Simulation summary

With DFT-HSE06, we obtain for a (11-20) slab of rhombohedral Mo2CoNiSi2 (molybdenum cobalt nickel silicide) (space group R3m, #160) (slab thickness = 7.7 Å) (remark: doubtful: it includes the strain energy of another functional's geometry) an E_surf of 2.0 J/m².